Simulation summary

1. (001)-oriented polar orthorhombic Hf₀.₅Zr₀.₅O₂ film (space group Pca2_1) between two short-circuited RuAl(110) electrodes, 8 cation planes thick, ordered alloy, CsCl-type RuAl strained to fit the film, abrupt single-domain model, polarization counted from cubic fluorite, with 1/2 O added and 1/2 H added for each outermost cation at its top interface, polarized toward the top interface, at the interface that the polarization points away from: r²SCAN+rVV10 (remark: not checked against measurements) number of contacts from film Zr to electrode Ru, normalized by interface area 6.3 per nm², closest Zr(film)···Ru(electrode) contact 2.72 Å, mean interfacial bond length between film Zr and electrode Ru 3.27 Å, number of contacts from film Hf to electrode Ru, normalized by interface area 6.3 per nm², closest Hf(film)···Ru(electrode) contact 2.77 Å, mean interfacial bond length between film Hf and electrode Ru 3.32 Å